Calculated properties

rhombohedral Al1 Cl6 In2 Rb1 (space group R3) | DFT-PBEsol | static ε<sub>r</sub>: 13.9
rhombohedral Au1 Cs1 H2 (space group R-3m) | DFT-HSE06 | cell volume per atom: 30.3 Å³ per atom